First-principles data

r²SCAN+rVV10 gives NaLiGa₆Sn₂P₈ [P3m1, No. 156] (temperature: 300) a lattice thermal conductivity along the most conductive direction at room temperature (BTE, r2SCAN) of 15.15 W/m-K, a r2SCAN-BTE orientationally averaged lattice thermal conductivity at room temperature in the isotopically pure limit of 11.29 W/m-K, a 4-phonon to total scattering rate ratio for heat-carrying modes (phonon BTE, r2SCAN, 300 K) of 10.8 %, a phonon mean free path at 50% cumulative lattice thermal conductivity at room temperature (BTE, r2SCAN) of 51.0 nm, a κ_lat along the a axis at room temperature from the phonon Boltzmann equation in r2SCAN of 15.15 W/m-K and a b-axis lattice thermal conductivity at room temperature from the Boltzmann transport equation with r2SCAN of 15.15 W/m-K.